First-principles data

According to DFT-PBEsol, Al$_{2}$Ir$_{3}$Ta (space group No. 123) (at 5 GPa) has a stiffness matrix element C33 of 447.9 GPa, a stiffness matrix element C44 of 172.7 GPa, a Voigt-Reuss-Hill Poisson ratio ν$_{VRH}$ of 0.274, a longitudinal wave velocity of the polycrystalline aggregate of 5.519 km/s, a v$_{t}$ (polycrystal) of 3.077 km/s and a Debye characteristic temperature from elastic data of 424.9 K.

At the DFT-PBEsol level, NiZnN (space group No. 123) (on the lattice of MgNiN) shows a stiffness matrix element C33 of 592.0 GPa, a stiffness matrix element C44 of 17.86 GPa, a largest on-site spin moment of 0.000 Bohr magnetons, a Voigt-Reuss-Hill Poisson ratio ν$_{VRH}$ of 0.395, a longitudinal wave velocity of the polycrystalline aggregate of 5.075 km/s and a v$_{t}$ (polycrystal) of 2.113 km/s.